Simulation summary

r2SCANh gives t-sodium thiophosphate an E_form of -1.1 eV atom⁻¹.

r2SCAN+D3 gives SbSBr (antimony sulfobromide) (#62) an E_form of -0.5 eV atom⁻¹.